DFT results

compound & experimental value & functional & remark & n-type Schottky barrier [eV] & p-type Schottky barrier [eV] \\
\hline
InP (100)–Sc$_{3}$Si$_{5}$ interface & - & r2SCAN with HSE06 band edges & this method failed a lab check: a barrier's change between two contacts on one III–V crystal; this method failed a lab check: a barrier's change between two nitrides or other such compounds on Si or Ge & -0.12 & 1.45 \\
6H-SiC (000$\bar{1}$)–Hf interface & Hf on SiC (6H): Schottky barrier for electrons 0.97 eV ((0001) face, n-type, Si-face, as-deposited contact) & r2SCAN with HSE06 band edges & this method failed its lab check & 0.47 & 2.44 \\